First-principles data

* intermetallic Ru₃Pt₃Ag₄Cu₄ [P1̄]: optB88-vdW (remark: doubtful: it includes the strain energy of another functional's geometry) energy of mixing from Pt3Ag2Cu2 and Ru3Ag2Cu2 in the C2/m structure 7.588 meV/atom